Simulation summary

r²SCAN run on HfNbN (space group P3m1, trigonal) finished: electronic density of states N(EF) with SO coupling = 0.21 per eV per atom, cohesive energy per atom with spin-orbit coupling (SOC) = 6.93 eV/atom